Simulation summary

BEEF-vdW predicts that Y$_{2}$CoAuO$_{6}$ (No. 148) (remark: doubtful) has a largest spin moment on one atom of 0.678 μB.
GGA-PBEsol gives ordered Co$_{3}$Al$_{2.5}$Ga$_{1.5}$ (No. 6) (50% unlike-species pairs, Pm ordering) a density of states within about 0.4 eV of the Fermi level of 0.705 states/eV per atom and an energy relative to the Pm order with 75% unlike pairs of 1.359 meV/atom.